Computed values

Within ωB97X-D3(BJ), the pre-reaction complex of the gas-phase ligand exchange Ni(CH$_3$)Cl + Al(CH$_3$)$_3$ → Ni(CH$_3$)$_2$ + Al(CH$_3$)$_2$Cl (spin triplet) is found to have an interatomic distance R(Ni-Cl) for the bond cleaved during the reaction of 2.15 angstrom, a MBO of the Ni–Cl bond that breaks in the reaction of 0.99, an interatomic distance R(Al-C) for the bond cleaved during the reaction of 2.07 angstrom, a MBO of the Al–C bond that breaks in the reaction of 0.68, a Ni–C separation for the bond created by the reaction of 2.25 angstrom and a MBO of the Ni–C bond that forms in the reaction of 0.46.
Within ωB97X-D3(BJ), an intermediate in the insertion channel leading to Ni(SiClF$_2$)Cl in the gas-phase NiCl$_2$ + SiF$_2$ reaction (triplet PES, product bonds already made and reactant bonds still in place) is found to have an interatomic distance R(Ni-Cl) for the bond cleaved during the reaction of 2.32 angstrom, a MBO of the Ni–Cl bond that breaks in the reaction of 0.53, a Ni–Si separation for the bond created by the reaction of 2.27 angstrom, a MBO of the Ni–Si bond that forms in the reaction of 0.83, a Si–Cl separation for the bond created by the reaction of 2.23 angstrom and a MBO of the Si–Cl bond that forms in the reaction of 0.76.